Formula	System	Theory	Remark	Energy of mixing from BiSbI6 and BiSbBr6 as such sheets [meV/atom]
BiSbI2Br4	sheet	DFT (PBEsol)	doubtful: the cell and its end members may not have kept one structure	1.829